{"formula": "m-HfO2", "case": "Sr-Cu pair (Sr_Hf–Cu_i), charge 0, spin 1/2, about C1 symmetry, nucleus: Cu with 4 O at 1.90 to 1.93 Å and 2 Hf at 2.55 Å, part of the defect and with the most spin", "xc": "DD-PBE0 on HSE06 geometries", "Voronoi spin population of the atom [electrons]": 0.618}
{"formula": "AlN", "case": "S-Zr pair (S_N–Zr_Al), charge +1, spin 1/2, about Cs symmetry, nucleus: Zr with 4 N at 2.04 to 2.42 Å and 1 S at 2.44 Å, part of the defect and with the most spin", "xc": "HSE06", "Voronoi spin population of the atom [electrons]": 0.581, "N_s↑ − N_s↓ in the atom's PAW sphere [electrons]": 0.038, "p-orbital spin population in the atom's PAW sphere [electrons]": -0.002, "integrated d spin density inside the atomic PAW sphere [electrons]": 0.394, "f-electron spin density integrated over the atomic PAW sphere [electrons]": 0.001}
{"formula": "α-quartz SiO2", "sg": "P3221", "case": "Hf on Si's site next to Mg on Si's site, charge -1, spin 1/2, about C1 symmetry, nucleus: Si with 4 O at 1.61 to 1.62 Å, 3.14 Å from the atom with the most spin", "xc": "r²SCAN on HSE06 geometries", "remark": "HSE06, which gave the structure, may spread the hole too far", "Voronoi spin population of the atom [electrons]": 0.000}
{"formula": "quartz-type GeO2", "case": "Hf incorporated on the Ge sublattice (Hf_Ge), charge +1, spin 1/2, about C1 symmetry, nucleus: Ge with 4 O at 1.72 to 1.74 Å, 4.33 Å from the atom with the most spin", "xc": "DD-PBE0 on HSE06 geometries", "Voronoi spin population of the atom [electrons]": 0.000}
{"formula": "baddeleyite (ZrO2)", "case": "Au incorporated on the Zr sublattice (Au_Zr), charge -2, spin 1/2, about C1 symmetry, nucleus: Zr with 7 O at 2.07 to 2.30 Å, 3.05 Å from the atom with the most spin", "xc": "PBEsol on HSE06 geometries", "Voronoi spin population of the atom [electrons]": 0.002}
{"formula": "cubic diamond (C)", "case": "Cr at a substitutional site (Cr_C), charge -1, spin 1/2, about D2d symmetry, nucleus: Cr with 12 C at 1.78 to 2.57 Å, part of the defect and with the most spin", "xc": "DD-PBE0 on HSE06 geometries", "Voronoi spin population of the atom [electrons]": 0.935}
{"formula": "tetragonal rutile SnO2", "case": "In-In pair (In_Sn–In_Sn), charge -1, spin 1/2, about Cs symmetry, nucleus: Sn with 6 O at 2.03 to 2.07 Å, 4.68 Å from the atom with the most spin", "xc": "DD-PBE0 on HSE06 geometries", "Voronoi spin population of the atom [electrons]": -0.001}
{"formula": "zinc-blende SiGe", "sg": "F-43m", "case": "W on Si's site, an ordered alloy, charge 0, spin 1, about Td symmetry, nucleus: Ge with 3 Si at 2.40 Å and 1 W at 2.49 Å, 2.49 Å from the atom with the most spin, mean of 4 alike", "xc": "DD-PBE0 on HSE06 geometries", "Voronoi spin population of the atom [electrons]": 0.017}
{"formula": "sapphire (Al2O3)", "case": "Si-vacancy pair (Si_Al–V_Al), charge -1, spin 1/2, about C1 symmetry, nucleus: Si with 6 O at 1.75 to 1.88 Å, part of the defect, 7.92 Å from the atom with the most spin", "xc": "HSE06", "Voronoi spin population of the atom [electrons]": 0.000}
{"formula": "InP", "case": "Se-vacancy pair (Se_P–V_P), charge +1, spin 1/2, about C1 symmetry, nucleus: In with 3 P at 2.55 to 2.60 Å and 1 In at 3.14 Å, with the most spin", "xc": "DD-PBE0 on HSE06 geometries", "remark": "this charge is never the stable one", "Voronoi spin population of the atom [electrons]": 0.202}
{"formula": "tetragonal SrTiO3", "sg": "I4/mcm, no. 140", "case": "Cr incorporated on the Ti sublattice (Cr_Ti), charge -1, spin 3/2, about C1 symmetry, nucleus: Ti with 6 O at 1.91 to 2.02 Å, 3.88 Å from the atom with the most spin, mean of 3 alike", "xc": "HSE06", "remark": "some of the distortion may be the host's own; its structure isn't quite that of the measured centre", "Voronoi spin population of the atom [electrons]": 0.009, "p-orbital spin population in the atom's PAW sphere [electrons]": -0.001, "integrated d spin density inside the atomic PAW sphere [electrons]": 0.009}
{"formula": "zircon (ZrSiO4)", "case": "H-H pair (H_i–H_i), charge +1, spin 1/2, about C1 symmetry, nucleus: Zr with 8 O at 2.16 to 2.49 Å, with the most spin", "xc": "DD-PBE0 on HSE06 geometries", "remark": "this charge is never the stable one", "Voronoi spin population of the atom [electrons]": 0.725}
{"formula": "GaAs", "case": "N-Sn pair (N_As–Sn_Ga), charge 0, spin 1/2, about C3v symmetry, nucleus: Ga with 4 As at 2.45 to 2.46 Å, 6.47 Å from the atom with the most spin, mean of 3 alike", "xc": "r²SCAN on HSE06 geometries", "remark": "a mean over unlike nuclei or directions", "Voronoi spin population of the atom [electrons]": 0.020}
{"formula": "cubic Y2O3", "sg": "Ia-3", "case": "Ni on Y's site, charge 0, spin 1/2, on the Y site with 6 O at a mean 2.28 Å, about Ci symmetry, nucleus: Ni with 4 O at 2.00 Å, part of the defect and with the most spin", "xc": "HSE06", "Voronoi spin population of the atom [electrons]": 1.123, "N_s↑ − N_s↓ in the atom's PAW sphere [electrons]": 0.013, "p-orbital spin population in the atom's PAW sphere [electrons]": 0.005, "integrated d spin density inside the atomic PAW sphere [electrons]": 1.088}
{"formula": "GaP", "case": "O-Si pair (O_P–Si_Ga), charge -1, spin 1/2, about C1 symmetry, nucleus: Ga with 3 P at 2.42 to 2.57 Å and 1 Ga at 2.81 Å, 2.81 Å from the atom with the most spin", "xc": "PBEsol on HSE06 geometries", "remark": "this charge is never the stable one", "Voronoi spin population of the atom [electrons]": 0.129}
{"formula": "HfZrO4", "sg": "Pc, no. 7", "case": "W-H pair (W_Hf–H_i), polar orthorhombic phase, Hf and Zr in alternate (001) planes, charge -1, spin 1, about C1 symmetry, nucleus: Hf with 7 O at 2.04 to 2.28 Å, 3.34 Å from the atom with the most spin", "xc": "HSE06", "Voronoi spin population of the atom [electrons]": 0.006, "integrated d spin density inside the atomic PAW sphere [electrons]": 0.005}